DFT results

We ran r2SCAN on tetragonal Ti$_{2}$Sb$_{2}$O [No. 123] and found that its net spin moment is 0.00 μB per atom.
We ran r²SCAN+rVV10 on Nb3Mo18Tc4S47 [P3] (remark: the magnetic order is undecided) and found that its site magnetic moment (max.) is 2.74 μB, its saturation magnetic polarisation J$_{s}$ is 0.03 T and its FM stabilisation energy against the most favourable competing order is 0.0 meV per magnetic atom.
We ran r2SCAN on the (112) surface of Li2GaAlGe2 [P-4m2] (remark: on (112), N next to Al and Li, H to Ge) and found that its E$_{ads}$(dissociated NH$_{3}$, adjacent fragments, r2SCAN) is -1.61 eV.
We ran HSE06 on rooseveltite (bismuth orthoarsenate) and found that its theoretical minimum vertical gap between the valence and conduction bands is 4.95 eV and its theoretical band gap with SOC is 4.31 eV.
We ran r²SCAN+U on VSiO(PO4)2 [P-1] (remark: the magnetic order is undecided) and found that its net spin moment is 0.00 μB per atom.
We ran r²SCAN+rVV10 on orthorhombic Rb$_{2}$GeCl$_{4}$ [No. 62] and found that its self-trapping energy for holes is 1.10 eV and its depth of the in-gap state of the self-trapped hole is 2.53 eV.
We ran r2SCAN on Mn9Al [P4/nmm] and found that its modulus of rigidity is 54 GPa and its E is 131 GPa.
When the (100) surface of KCoP2O7 [P21/c] (on: anion) is calculated with r²SCAN+U, the ΔE_H* (anion site) is -1.81 eV.
We ran r2SCAN on hexagonal AlNbO$_{3}$ [No. 187] and found that its volume is 10.2 Å^3/atom.
When orthorhombic HgCd$_{2}$F$_{6}$ [No. 71] is calculated with r²SCAN+rVV10, the modulus of rigidity is 30 GPa and the E is 84 GPa.
We ran HSE06 on hexagonal Ca$_{6}$SnO$_{8}$ [No. 194] and found that its theoretical minimum vertical gap between the valence and conduction bands is 4.67 eV, its density is 3.74 g/cm3 and its energy above the lowest-energy combination of other phases is 39 meV/atom.
We ran r2SCAN on orthorhombic Co$_{8}$Pt$_{16}$BP$_{3}$ [No. 25] and found that its net spin moment is 0.67 μB per atom.